Formula & System & Functional & Remark & Solution energy (taking up rock-salt BaO and giving off monoclinic ZrO2) [eV per Ba] \\
\hline
vacuum-separated ZrO$_2$ (001) slab containing 6 cation planes and constructed from the non-centrosymmetric orthorhombic structure (space group Pca2_1) & polar axis c, 1×2 cell, with 2 × (OH⁻ added on the positive face and H⁺ added on the negative face), doped with 1 Ba for Zr and 1 O vacancy per 53 Å² cell, dopants in the outermost cation layer at the polarization's negative face & PBEsol on r2SCAN+rVV10 geometries & not checked against measurements; includes a lasting rearrangement of the host & -2.012 \\